Relaxed structures from a DFT study of a Si vacancy near the interface of Si4O5N2 on Si(001)

They can include metastable forms and reference structures, such as a clean host or a free molecule. Learned potentials proposed many of the starting structures, and made any amorphous part.

A periodic cell (H12N44O108Si307), relaxed in HSE06:
471
Lattice="11.5491 11.5491 0 -11.5491 11.5491 0 -0.5436 -0.5228 28.8671" pbc="T T T"
O -0.628 7.289 0.129
O -0.642 18.811 0.136
O 3.305 11.317 0.35
O -11.154 11.351 0.334
O 0.4 11.354 0.335
O -8.245 11.316 0.353
Si -1.242 11.414 0.522
Si 10.302 11.409 0.529
Si -2.245 3.826 0.567
O 5.15 6.033 0.616
Si -6.604 11.247 0.64
Si 4.946 11.248 0.629
Si -2.247 15.369 0.552
O 5.157 17.581 0.621
Si 2.186 3.569 0.666
Si -6.969 7.54 0.684
Si 4.579 7.543 0.676
Si 2.199 15.121 0.677
Si -6.382 14.84 0.83
Si 5.176 14.842 0.83
Si -2.06 7.443 0.985
Si -2.074 18.991 0.984
Si 2.283 7.59 1.051
Si -9.701 11.352 1.147
Si 1.852 11.354 1.147
Si 2.282 19.135 1.051
Si -1.975 13.335 1.828
Si 9.574 13.335 1.833
O -5.987 8.077 1.866
O 5.571 8.08 1.85
Si -1.979 9.568 1.974
Si -1.981 21.114 1.978
Si 1.805 5.526 2.051
Si -6.063 13.012 2.141
Si 5.489 13.012 2.137
Si -6.078 16.785 2.051
Si 5.477 16.785 2.057
Si 1.812 17.076 2.06
Si -2.152 5.514 2.22
Si -2.154 17.057 2.21
Si -6.004 9.666 2.308
Si 5.547 9.668 2.299
Si -9.699 13.381 2.25
Si 1.857 13.382 2.254
Si 1.831 9.429 2.409
Si 1.829 20.974 2.408
Si -3.959 13.269 3.272
Si 7.59 13.272 3.273
Si -0.182 1.861 3.43
Si -4.138 5.6 3.422
Si -0.138 5.558 3.441
Si -3.917 9.648 3.403
Si 7.629 9.65 3.403
Si -0.181 13.408 3.426
Si -4.14 17.142 3.415
Si -0.141 17.106 3.438
Si 3.661 5.56 3.529
Si -0.199 9.453 3.535
Si 3.667 17.112 3.535
Si -0.2 21.002 3.536
Si -7.839 13.273 3.649
Si 3.716 13.275 3.651
Si -7.846 9.569 3.764
Si 3.709 9.573 3.761
Si -4.03 7.605 4.716
Si 7.512 7.602 4.708
Si -4.038 15.196 4.746
Si 7.516 15.2 4.749
Si -0.178 7.495 4.827
Si -0.169 11.449 4.799
Si -3.951 11.483 4.831
Si 7.596 11.486 4.83
Si 11.377 11.45 4.801
Si -0.18 19.043 4.825
Si -0.156 3.706 4.876
Si 3.712 7.516 4.889
Si -7.832 15.233 4.937
Si 3.721 15.236 4.94
Si -0.158 15.252 4.872
Si 3.72 19.065 4.898
Si -7.889 11.451 5.077
Si 3.666 11.455 5.08
Si -2.122 7.531 6.15
Si -2.13 19.08 6.141
Si -2.117 3.707 6.178
Si 1.751 7.536 6.202
Si -5.882 7.557 6.204
Si 5.656 7.555 6.193
Si -5.869 11.426 6.246
Si -2.055 11.442 6.205
Si 9.49 11.45 6.206
Si -5.884 15.219 6.236
Si -2.12 15.246 6.174
Si 1.762 15.233 6.249
Si 5.669 15.228 6.238
Si 1.751 19.082 6.197
Si 1.762 3.688 6.253
Si -9.867 11.441 6.271
Si 1.685 11.436 6.271
Si 5.685 11.44 6.252
Si -2.076 9.475 7.522
Si 9.458 9.478 7.512
Si -2.114 17.179 7.545
Si 1.73 21.025 7.542
Si -2.073 1.803 7.586
Si 1.74 1.788 7.633
Si -5.868 5.633 7.579
Si -2.104 5.635 7.56
Si 1.763 5.633 7.596
Si -5.894 9.479 7.577
Si 1.726 9.475 7.553
Si 5.633 9.482 7.562
Si -5.897 13.315 7.623
Si -2.074 13.34 7.583
Si 1.744 13.333 7.629
Si 5.665 13.335 7.632
Si -5.887 17.179 7.566
Si 1.766 17.18 7.589
Si -0.172 5.646 8.948
Si 3.714 5.642 8.934
Si -7.875 9.497 8.873
Si -3.964 9.477 8.938
Si -0.17 9.485 8.926
Si 3.666 9.495 8.885
Si 7.555 9.49 8.913
Si -7.854 13.316 8.942
Si 3.702 13.309 8.937
Si -0.178 17.187 8.928
Si 3.721 17.188 8.924
Si -0.175 21.037 8.9
Si -0.169 1.796 8.979
Si -3.978 5.645 8.98
Si -3.978 13.294 8.97
Si -0.167 13.329 8.974
Si 7.585 13.348 8.988
Si -3.996 17.183 8.952
Si -3.949 3.73 10.346
Si -0.151 3.715 10.321
Si -7.86 7.603 10.261
Si -3.957 7.582 10.334
Si -0.145 7.593 10.309
Si 3.672 7.601 10.279
Si 7.546 7.584 10.287
Si -11.708 11.389 10.307
Si -7.86 11.382 10.284
Si -0.151 11.389 10.332
Si 3.673 11.383 10.295
Si 7.544 11.397 10.312
Si -7.854 15.243 10.289
Si -4.005 15.234 10.274
Si 3.716 15.239 10.271
Si -0.157 15.255 10.296
Si -0.157 19.143 10.272
Si -3.962 11.366 10.352
Si -5.934 7.667 11.616
Si 5.601 7.656 11.62
Si -5.941 11.368 11.648
Si -5.924 15.24 11.628
Si -2.096 15.206 11.617
Si 1.791 15.222 11.631
Si 5.639 15.254 11.634
Si 1.768 19.116 11.648
Si -2.069 19.166 11.627
Si -2.023 3.739 11.728
Si 1.777 3.696 11.672
Si -2.024 7.606 11.714
Si 1.767 7.571 11.697
Si -9.766 11.377 11.672
Si -2.035 11.366 11.748
Si 1.779 11.375 11.705
Si 5.59 11.393 11.65
Si 9.469 11.394 11.671
Si -2.049 17.177 12.841
Si -5.949 5.71 12.856
Si 5.552 5.686 12.862
Si -2.103 1.765 13.03
Si 1.783 5.611 13.036
Si -9.786 13.305 13.036
Si -5.928 13.288 12.979
Si 1.755 13.321 13.048
Si 5.58 13.316 12.995
Si 1.784 17.15 12.956
Si -1.883 5.695 13.061
Si -9.725 9.47 13.071
Si -5.892 9.525 13.12
Si 1.834 9.473 13.123
Si 5.637 9.535 13.098
Si 9.459 9.504 13.076
Si -2.09 13.326 13.055
Si -2 9.466 13.19
Si -4.017 17.345 14.035
Si -3.966 5.805 14.063
Si -0.191 17.013 14.239
Si 3.719 5.715 14.344
Si 3.732 17.232 14.289
Si -0.186 1.708 14.39
Si -7.826 13.325 14.361
Si -4.048 13.282 14.387
Si -0.177 13.297 14.43
Si 7.489 13.279 14.361
Si 3.687 13.378 14.403
Si -0.133 20.976 14.384
Si -7.815 9.45 14.514
Si 3.759 9.409 14.521
Si -3.959 9.624 14.537
Si 7.562 9.622 14.508
Si 0.019 5.679 14.605
Si -0.034 9.383 14.576
Si -4.236 3.864 15.256
Si -4.221 15.427 15.27
Si -0.134 18.93 15.528
Si -3.931 7.559 15.622
Si 7.474 7.551 15.597
Si 3.7 3.742 15.671
Si 3.731 11.448 15.742
Si 3.61 15.37 15.72
Si -0.331 3.589 15.803
Si -11.764 11.329 15.795
Si -0.193 11.375 15.809
Si -7.789 11.451 15.794
Si -0.265 15.194 15.82
Si -7.782 7.469 15.854
Si 3.516 7.468 15.905
Si 7.602 11.546 16.037
Si -3.927 11.539 16.067
Si 0.294 7.631 16.203
Si -2.538 3.866 16.748
Si -2.49 15.421 16.735
Si -1.941 7.133 16.83
Si -5.919 16.016 16.794
Si 5.613 16.006 16.777
Si -2.099 18.645 16.758
Si 1.737 3.392 16.925
Si -5.729 6.807 16.942
Si 5.645 6.83 16.907
Si 1.761 11.821 16.947
H -9.798 13.257 16.939
H 1.794 13.321 16.938
Si 1.7 18.438 16.901
Si -9.801 11.641 16.992
Si 1.703 15.939 17.038
Si -5.972 11.522 17.325
Si 5.535 11.532 17.26
N -2.318 5.446 17.371
N -2.271 16.99 17.394
Si -1.885 11.484 17.494
Si 9.637 11.513 17.468
O 0.944 8.113 17.724
O -3.288 2.767 17.782
O -3.257 14.319 17.763
O 5.286 10.119 18.108
O -6.206 10.136 18.23
O 1.401 19.407 18.204
O -5.508 15.511 18.335
O 6.003 15.495 18.322
O -2.108 10.179 18.439
N -5.923 12.913 18.43
N 5.597 12.887 18.409
N -1.808 19.197 18.396
O -1.324 1.111 18.522
O 2.005 3.605 18.507
O -5.319 6.989 18.522
O 6.223 6.958 18.46
N -1.866 7.58 18.519
O 9.417 10.242 18.451
O 1.977 15.291 18.528
O -1.376 12.63 18.576
Si 6.847 14.137 18.594
Si -4.652 14.158 18.597
Si -1.871 17.571 18.928
Si -2.001 5.941 18.951
Si 1.536 8.428 19.219
O 3.172 8.703 19.16
Si 1.777 11.538 19.257
O -0.613 5.256 19.429
Si 4.277 9.891 19.383
Si -9.724 11.509 19.374
O -0.44 17.014 19.442
Si -2.222 20.488 19.407
Si -2.215 8.925 19.464
O -8.151 8.692 19.584
Si -7.141 9.961 19.569
N 3.485 11.431 19.564
N -8.014 11.468 19.609
Si 1.795 19.928 19.672
N 1.037 10.03 19.845
Si 4.481 12.836 19.77
Si -7.023 12.888 19.798
Si -4.463 18.582 19.83
N 1.014 1.485 19.937
Si -4.487 7.069 19.913
N 0.998 13.065 19.897
Si -0.719 1.312 20.031
Si 1.904 3.028 20.038
N 7.736 8.642 19.972
N -10.394 10 20.023
Si 1.891 14.602 19.996
N -3.199 5.869 20.138
N -3.803 8.663 20.055
Si -0.716 12.875 20.055
O 7.346 13.833 20.093
O -4.153 13.857 20.095
N -3.092 17.471 20.095
O 1.157 7.109 20.206
N 3.44 14.06 20.544
O 5.256 9.563 20.642
N -8.096 14.071 20.595
Si 0.347 5.71 20.651
O 1.329 18.666 20.66
O -1.219 20.582 20.736
O -1.226 9.059 20.788
O -6.174 9.743 20.84
O -4.012 11.248 20.842
O 7.411 11.192 20.767
Si 0.417 17.264 20.799
O -1.436 2.474 20.902
O 1.303 4.348 20.863
H 6.106 6.787 20.891
O 10.582 11.535 20.904
O -1.425 14.059 20.913
O 1.298 15.859 20.945
H -5.499 6.875 20.954
Si 6.852 9.685 20.985
O -0.944 11.573 20.973
Si -4.571 9.752 21.105
Si -0.104 10.203 21.125
Si -4.513 12.743 21.236
Si 6.975 12.694 21.209
Si -0.133 21.732 21.164
N -6.195 12.728 21.338
N 5.297 12.674 21.325
Si -2.581 5.632 21.722
Si -2.568 17.209 21.707
N -0.824 5.906 21.959
N -0.829 17.438 22.009
H -8.643 12.046 22.091
H 2.818 12.087 22.069
Si -7.68 13.15 22.086
Si 3.82 13.155 22.051
O -2.931 4.137 22.233
O -2.945 15.721 22.211
Si -2.344 2.637 22.261
Si -2.32 14.239 22.275
O 7.948 13.159 22.415
O 7.131 9.234 22.531
O -3.583 13.227 22.46
O -3.492 18.255 22.527
O -3.485 6.691 22.553
O -4.276 9.274 22.634
O 0.641 10.333 22.577
O -11.019 10.353 22.647
Si -4.349 7.81 23.325
Si 7.151 7.798 23.284
O -5.932 7.42 23.378
O 5.583 7.356 23.372
O -1.444 2.399 23.571
H 1.328 4.863 23.646
O 3.924 13.586 23.622
O -1.419 14.021 23.588
Si -0.608 6.187 23.66
O -7.61 13.58 23.654
H 1.224 16.287 23.706
Si -0.621 17.72 23.701
O -0.782 7.768 24.023
Si -10.555 10.873 24.145
Si 1.017 10.867 24.092
O -0.773 19.301 24.066
H -4.49 4.381 24.332
N 0.829 5.476 24.273
O -8.329 8.08 24.35
O 3.203 8.07 24.336
H -4.513 15.941 24.333
N 0.824 17.007 24.291
O -1.916 5.559 24.413
O -9.056 11.484 24.363
O 2.503 11.486 24.36
O -1.942 17.101 24.427
O 0.016 12.063 24.503
O 0.025 0.527 24.597
Si -6.851 7.507 24.705
Si 4.676 7.489 24.701
Si -1.083 1.64 24.945
N -3.737 7.748 24.921
Si -7.981 12.575 24.923
Si 3.573 12.59 24.901
Si -1.054 13.19 24.922
N -3.764 19.311 24.882
N 0.867 9.475 25.08
N 0.871 21.02 25.114
N -4.444 4.952 25.163
N -4.468 16.514 25.162
Si -3.172 6.09 25.297
Si -0.657 8.752 25.311
Si -3.199 17.655 25.289
Si -0.652 20.294 25.346
O -6.946 6.025 25.39
O 4.573 6.02 25.41
O -1.776 9.901 25.45
O -6.653 11.798 25.427
O 4.903 11.817 25.41
Si -9.366 8.482 25.549
Si 2.172 8.486 25.536
O 9.773 9.893 25.469
O 9.208 12.447 25.639
O -2.318 12.455 25.619
N -6.184 8.619 25.837
N 5.345 8.617 25.818
Si 1.326 5.535 25.931
Si 1.324 17.078 25.944
O -0.538 2.75 25.973
Si -4.502 8.831 26.043
Si 7.026 8.833 26.019
N -4.284 10.554 26.045
N 7.254 10.552 26.033
O -0.47 14.26 25.975
O -8.518 13.491 26.14
O 3.04 13.503 26.124
Si -5.811 5.142 26.173
O 1.795 7.057 26.206
Si -5.829 16.692 26.181
O 1.792 18.601 26.205
Si -2.65 11.008 26.265
Si 8.886 10.996 26.277
O 2.451 4.448 26.357
O 2.457 16.004 26.375
O -0.658 7.891 26.673
O -8.609 9.348 26.672
O 2.927 9.357 26.655
Si -5.635 11.461 26.664
Si 5.907 11.466 26.652
O -0.653 19.439 26.71
N -6.466 15.222 26.802
N 5.093 15.226 26.8
N -2.679 6.156 26.919
N -2.696 17.725 26.91
N -0.015 5.234 26.972
Si -8.163 14.838 27.009
Si 3.397 14.839 27.007
N -0.024 16.772 26.979
Si -7.11 9.094 27.191
Si 4.424 9.098 27.175
Si -0.41 3.599 27.335
O -5.093 12.846 27.306
O 6.455 12.844 27.306
Si -0.405 15.129 27.332
O -5.245 6.021 27.425
Si -1.09 6.502 27.394
O -5.257 17.572 27.43
Si -1.103 18.039 27.4
O 7.432 8.377 27.529
O -4.097 8.373 27.552
Si -3.911 6.79 27.936
N -6.468 10.534 27.892
N 5.071 10.537 27.876
O -2.318 11.002 27.856
O 9.211 10.988 27.869
Si -5.498 14.296 27.941
Si 6.061 14.297 27.938
Si -3.926 18.35 27.931
O 0.694 2.846 28.228
O 4.36 7.9 28.241
O -1.721 15.086 28.234
O -1.692 3.576 28.284
O -7.175 7.895 28.253
O 0.685 14.4 28.26
O -4.136 3.415 28.515
O -4.155 14.972 28.528
H 1.219 7.295 28.56
H 1.213 18.833 28.561
N 3.177 14.549 28.725
N -8.38 14.552 28.727

A periodic cell (H12N44O108Si307, charge -1, net moment 1 μB), relaxed in HSE06:
471
Lattice="11.5491 11.5491 0 -11.5491 11.5491 0 -0.5436 -0.5228 28.8671" pbc="T T T"
O -0.627 7.289 0.128
O -0.642 18.808 0.136
O 3.305 11.317 0.349
O -11.153 11.35 0.334
O 0.4 11.354 0.335
O -8.244 11.316 0.354
Si -1.242 11.413 0.523
Si 10.303 11.408 0.531
Si -2.244 3.826 0.569
O 5.151 6.034 0.617
Si -6.603 11.245 0.642
Si 4.947 11.249 0.629
Si -2.246 15.368 0.552
O 5.159 17.579 0.621
Si 2.187 3.57 0.666
Si -6.967 7.538 0.685
Si 4.58 7.545 0.677
Si 2.201 15.12 0.675
Si -6.381 14.841 0.833
Si 5.178 14.842 0.828
Si -2.06 7.443 0.984
Si -2.075 18.99 0.984
Si 2.283 7.59 1.052
Si -9.701 11.352 1.147
Si 1.852 11.355 1.148
Si 2.284 19.135 1.051
O 5.574 8.083 1.848
Si -1.975 13.335 1.829
Si 9.575 13.335 1.834
O -5.986 8.075 1.867
Si -1.979 9.567 1.974
Si -1.98 21.113 1.979
Si 1.805 5.527 2.053
Si -6.062 13.012 2.141
Si 5.49 13.012 2.136
Si -6.078 16.786 2.053
Si 5.477 16.784 2.059
Si 1.814 17.075 2.06
Si -2.152 5.515 2.221
Si -9.699 13.382 2.25
Si -2.153 17.056 2.211
Si -6.004 9.665 2.31
Si 5.548 9.67 2.3
Si 1.857 13.383 2.254
Si 1.831 9.43 2.41
Si 1.829 20.974 2.408
Si -3.959 13.27 3.273
Si 7.591 13.273 3.273
Si -0.181 1.862 3.431
Si -4.138 5.601 3.425
Si -0.138 5.56 3.443
Si -3.917 9.649 3.405
Si 7.63 9.65 3.404
Si -0.18 13.41 3.426
Si -4.139 17.143 3.417
Si -0.139 17.106 3.438
Si 3.661 5.561 3.531
Si -0.198 9.454 3.536
Si 3.668 17.112 3.537
Si -0.198 21.002 3.538
Si -7.839 13.274 3.65
Si 3.717 13.276 3.651
Si -7.846 9.569 3.766
Si 3.71 9.574 3.762
Si -4.031 7.607 4.719
Si 7.513 7.603 4.71
Si -4.037 15.197 4.748
Si -0.178 7.497 4.83
Si -3.951 11.484 4.832
Si -0.169 11.451 4.799
Si 7.598 11.487 4.831
Si 11.379 11.452 4.801
Si 7.517 15.201 4.75
Si -0.179 19.043 4.827
Si -0.154 3.707 4.877
Si 3.712 7.517 4.891
Si -7.831 15.233 4.939
Si 3.722 15.236 4.941
Si -0.158 15.253 4.874
Si 3.72 19.066 4.9
Si -7.889 11.452 5.077
Si 3.667 11.456 5.079
Si -2.128 19.082 6.144
Si -2.115 3.708 6.18
Si -2.123 7.534 6.153
Si 1.751 7.537 6.204
Si -5.882 7.559 6.207
Si 5.657 7.556 6.195
Si -5.87 11.429 6.247
Si -2.055 11.445 6.206
Si 9.492 11.454 6.207
Si -5.884 15.219 6.238
Si -2.12 15.248 6.175
Si 5.669 15.23 6.24
Si 1.752 19.084 6.2
Si 1.763 3.689 6.256
Si -9.866 11.443 6.274
Si 1.686 11.439 6.271
Si 5.685 11.441 6.251
Si 1.762 15.234 6.251
Si -2.078 9.48 7.525
Si 9.462 9.482 7.512
Si -2.113 17.18 7.547
Si 1.731 21.027 7.546
Si -2.069 1.805 7.588
Si 1.742 1.79 7.637
Si -5.867 5.634 7.581
Si -2.103 5.636 7.562
Si 1.764 5.634 7.599
Si -5.896 9.483 7.58
Si 1.726 9.478 7.552
Si 5.635 9.484 7.562
Si -5.897 13.316 7.627
Si -2.075 13.342 7.586
Si 1.744 13.335 7.631
Si 5.665 13.336 7.632
Si -5.888 17.179 7.569
Si 1.766 17.181 7.591
Si 3.714 5.641 8.938
Si -7.875 9.502 8.88
Si -3.969 9.485 8.941
Si -0.171 9.488 8.925
Si 3.666 9.498 8.884
Si 7.559 9.496 8.91
Si -7.853 13.318 8.948
Si 3.703 13.311 8.938
Si -0.178 17.189 8.93
Si 3.722 17.191 8.926
Si -0.173 21.042 8.906
Si -0.167 1.797 8.984
Si -3.977 5.646 8.982
Si -0.171 5.646 8.952
Si -3.978 13.296 8.974
Si -0.167 13.331 8.975
Si 7.586 13.35 8.986
Si -3.997 17.183 8.954
Si -3.947 3.729 10.345
Si -0.148 3.715 10.327
Si -7.86 7.605 10.264
Si -3.959 7.587 10.33
Si -0.145 7.597 10.307
Si 3.673 7.605 10.277
Si 7.55 7.588 10.28
Si -11.704 11.393 10.315
Si -7.862 11.386 10.295
Si -0.153 11.392 10.332
Si 3.674 11.385 10.295
Si 7.549 11.401 10.312
Si -7.857 15.243 10.297
Si -4.009 15.235 10.28
Si 3.718 15.241 10.273
Si -0.158 15.256 10.299
Si -0.155 19.145 10.274
Si -3.967 11.372 10.362
Si -5.932 7.672 11.616
Si 5.608 7.667 11.61
Si 5.594 11.4 11.646
Si -5.927 15.242 11.638
Si -2.097 15.206 11.62
Si 1.791 15.224 11.632
Si 5.641 15.258 11.635
Si -2.069 19.167 11.626
Si -2.025 3.733 11.728
Si 1.777 3.692 11.684
Si -2.027 7.61 11.707
Si 1.768 7.571 11.694
Si -9.766 11.386 11.689
Si -5.947 11.383 11.665
Si 1.778 11.376 11.705
Si 9.471 11.401 11.677
Si 1.769 19.121 11.652
Si -2.035 11.365 11.752
Si -2.047 17.178 12.842
Si -5.944 5.715 12.857
Si 5.559 5.703 12.851
Si -2.088 1.768 13.045
Si 1.785 5.615 13.035
Si -1.881 5.698 13.043
Si -5.958 13.302 13.008
Si 1.755 13.322 13.048
Si 5.584 13.32 12.995
Si 1.786 17.152 12.958
Si -9.724 9.471 13.081
Si -5.891 9.527 13.122
Si 1.831 9.474 13.12
Si 5.643 9.543 13.091
Si 9.463 9.503 13.074
Si -9.793 13.307 13.064
Si -2.095 13.325 13.058
Si -1.994 9.464 13.193
Si -4.016 17.346 14.035
Si -3.958 5.805 14.059
Si -0.19 17.009 14.24
Si 3.736 5.723 14.328
Si 3.735 17.236 14.289
Si -0.187 1.699 14.428
Si -7.851 13.348 14.415
Si -4.056 13.284 14.388
Si -0.179 13.292 14.43
Si 7.494 13.28 14.359
Si 3.69 13.382 14.401
Si -0.137 20.974 14.39
Si 3.763 9.42 14.508
Si -7.807 9.462 14.52
Si -3.955 9.624 14.537
Si 7.567 9.625 14.505
Si 0.002 5.655 14.586
Si -0.028 9.362 14.585
Si -4.219 3.864 15.257
Si -4.234 15.429 15.271
Si -0.132 18.926 15.527
Si -3.908 7.556 15.621
Si 7.471 7.553 15.595
Si 3.633 3.798 15.693
Si 3.736 11.452 15.738
Si 3.617 15.373 15.719
Si -0.281 3.588 15.832
Si -11.744 11.308 15.808
Si -7.813 11.447 15.813
Si -0.191 11.364 15.803
Si -0.269 15.19 15.82
Si -7.775 7.474 15.851
Si 3.507 7.481 15.883
Si 7.612 11.546 16.035
Si -3.932 11.539 16.069
Si 0.344 7.591 16.198
Si -2.501 3.862 16.733
Si -2.5 15.419 16.732
Si -1.906 7.123 16.823
Si -5.949 16.015 16.777
Si 5.627 16.007 16.771
Si -2.099 18.643 16.756
Si -5.717 6.808 16.934
Si 5.638 6.828 16.902
Si 1.762 11.816 16.94
H 1.791 13.316 16.938
Si 1.706 18.436 16.9
Si 1.705 4.113 17.014
Si -9.809 11.709 17.015
H -9.833 13.208 16.986
Si 1.705 15.938 17.032
Si -5.985 11.517 17.323
Si 5.544 11.531 17.252
N -2.314 5.445 17.368
N -2.272 16.987 17.392
Si -1.886 11.482 17.486
Si 9.653 11.504 17.467
O 0.961 8.116 17.726
O -3.276 2.768 17.77
O -3.266 14.318 17.763
O 5.292 10.12 18.106
O -6.204 10.128 18.23
O 1.401 19.381 18.216
O -5.523 15.51 18.321
O 6.012 15.493 18.317
O -2.098 10.177 18.436
N -5.926 12.905 18.435
N 5.606 12.887 18.402
N -1.807 19.191 18.396
O -1.325 1.099 18.531
O 2.062 3.552 18.516
O -5.314 6.986 18.518
O 6.222 6.959 18.457
N -1.849 7.577 18.515
O 9.413 10.235 18.451
O 1.977 15.291 18.525
O -1.374 12.628 18.571
Si 6.863 14.137 18.582
Si -4.668 14.159 18.591
Si -1.995 5.937 18.944
Si -1.871 17.566 18.926
Si 1.546 8.42 19.22
O 3.182 8.699 19.168
Si 1.782 11.533 19.251
O -0.613 5.248 19.435
Si 4.284 9.892 19.38
Si -9.728 11.491 19.358
O -0.443 17.006 19.445
Si -2.218 20.483 19.408
Si -2.204 8.921 19.456
O -8.147 8.679 19.585
Si -7.142 9.954 19.567
N 3.491 11.432 19.559
N -8.014 11.454 19.622
Si 1.797 19.919 19.678
N 1.047 10.026 19.846
Si 4.488 12.837 19.759
Si -7.03 12.876 19.802
Si -4.464 18.579 19.825
Si -4.479 7.068 19.905
N 1.002 13.061 19.891
Si -0.709 1.299 20.036
N 1.016 1.465 19.967
Si 1.909 3.009 20.03
N 7.737 8.637 19.973
N -3.792 8.66 20.048
N -10.391 9.979 20.041
Si -0.712 12.872 20.047
Si 1.893 14.598 19.99
N -3.193 5.87 20.135
O 7.355 13.829 20.085
O -4.161 13.864 20.093
N -3.093 17.467 20.094
O 1.164 7.101 20.209
N 3.444 14.059 20.538
O 5.261 9.566 20.642
N -8.094 14.056 20.614
Si 0.355 5.696 20.651
O 1.333 18.653 20.669
O -1.222 20.57 20.742
O -1.22 9.057 20.787
O -6.167 9.729 20.835
O -4.006 11.245 20.831
O 7.416 11.189 20.769
Si 0.418 17.256 20.798
O -1.435 2.461 20.906
O 1.302 4.335 20.867
H 6.107 6.782 20.889
O 10.575 11.52 20.907
O -1.42 14.055 20.908
O 1.297 15.849 20.946
H -5.488 6.877 20.951
Si 6.857 9.683 20.983
O -0.937 11.571 20.97
Si -4.565 9.75 21.094
Si -0.098 10.201 21.119
Si -4.515 12.74 21.226
Si 6.981 12.694 21.201
Si -0.132 21.722 21.166
N -6.191 12.712 21.343
N 5.303 12.675 21.316
Si -2.575 5.629 21.716
Si -2.568 17.203 21.703
N -0.82 5.903 21.959
Si 3.825 13.152 22.04
N -0.83 17.431 22.01
H -8.629 12.021 22.109
H 2.824 12.083 22.065
Si -7.678 13.134 22.089
O -2.924 4.135 22.232
O -2.943 15.716 22.212
Si -2.342 2.633 22.258
Si -2.319 14.233 22.267
O 7.945 13.162 22.414
O 7.133 9.229 22.531
O -3.578 13.219 22.451
O -3.49 18.245 22.532
O -3.481 6.683 22.558
O -4.268 9.27 22.625
O 0.643 10.33 22.577
O -11.03 10.348 22.659
Si -4.344 7.809 23.317
Si 7.152 7.794 23.28
O -5.929 7.421 23.378
O 5.584 7.352 23.373
O -1.449 2.395 23.575
H 1.344 4.879 23.64
O 3.928 13.582 23.615
O -1.42 14.016 23.584
Si -0.606 6.185 23.657
O -7.608 13.572 23.659
H 1.238 16.299 23.699
Si -0.622 17.715 23.699
O -0.782 7.767 24.022
Si -10.558 10.871 24.148
Si 1.019 10.865 24.088
O -0.775 19.297 24.067
H -4.485 4.381 24.331
N 0.832 5.476 24.274
O 3.204 8.067 24.337
H -4.511 15.937 24.334
N 0.825 17.006 24.291
O -1.908 5.557 24.42
O -8.329 8.078 24.353
O -9.059 11.478 24.375
O 2.504 11.485 24.359
O -1.939 17.096 24.433
O 0.017 12.06 24.503
O 0.025 0.525 24.609
Si -6.848 7.508 24.704
Si 4.676 7.487 24.7
Si -1.085 1.638 24.947
N -3.736 7.748 24.918
Si -7.981 12.572 24.924
Si 3.576 12.589 24.894
Si -1.054 13.188 24.918
N -3.764 19.307 24.881
N 0.869 9.474 25.08
N 0.871 21.017 25.12
N -4.44 4.951 25.162
N -4.468 16.51 25.163
Si -3.168 6.092 25.294
Si -0.655 8.751 25.309
Si -3.198 17.653 25.288
Si -0.652 20.29 25.346
O -6.942 6.025 25.388
O 4.574 6.019 25.411
O -6.655 11.794 25.433
O 4.904 11.816 25.408
Si 2.172 8.485 25.536
O -1.775 9.9 25.451
O 9.772 9.888 25.472
Si -9.366 8.481 25.553
O 9.207 12.444 25.645
O -2.316 12.453 25.619
N -6.182 8.618 25.838
N 5.345 8.615 25.818
Si 1.328 5.535 25.93
Si 1.324 17.076 25.944
O -0.544 2.75 25.976
Si -4.5 8.83 26.04
Si 7.027 8.83 26.017
N 7.254 10.55 26.034
N -4.282 10.553 26.046
O -0.469 14.257 25.973
O -8.516 13.488 26.144
O 3.044 13.504 26.118
Si -5.807 5.142 26.171
O 1.8 7.056 26.209
Si -5.828 16.69 26.181
O 1.794 18.599 26.209
Si -2.649 11.007 26.265
Si 8.886 10.993 26.278
O 2.453 4.448 26.359
O 2.458 16.004 26.375
O -0.655 7.891 26.673
O -8.607 9.345 26.676
O 2.928 9.357 26.655
Si -5.635 11.459 26.666
Si 5.907 11.465 26.65
O -0.654 19.435 26.71
N -6.466 15.22 26.804
N 5.096 15.225 26.799
N -2.678 6.157 26.918
N -2.696 17.722 26.91
N -0.013 5.235 26.973
Si -8.162 14.836 27.009
Si 3.399 14.838 27.005
N -0.025 16.769 26.978
Si -7.108 9.092 27.192
Si 4.425 9.097 27.174
Si -0.409 3.6 27.336
O -5.092 12.844 27.31
O 6.454 12.842 27.306
Si -0.405 15.126 27.33
O -5.243 6.019 27.425
Si -1.089 6.502 27.393
O -5.257 17.57 27.431
Si -1.104 18.036 27.4
O -4.096 8.372 27.55
O 7.432 8.375 27.529
Si -3.91 6.79 27.934
N -6.465 10.531 27.895
N 5.071 10.536 27.875
O -2.318 11.001 27.856
O 9.209 10.983 27.871
Si -5.498 14.295 27.942
Si 6.063 14.297 27.937
Si -3.926 18.348 27.931
O 0.697 2.846 28.227
O 4.359 7.899 28.24
O -1.72 15.082 28.232
O -1.687 3.582 28.291
O -7.171 7.891 28.253
O 0.686 14.399 28.258
O -4.131 3.412 28.512
O -4.154 14.971 28.529
H 1.22 7.296 28.561
H 1.215 18.832 28.561
N 3.179 14.548 28.723
N -8.378 14.553 28.729
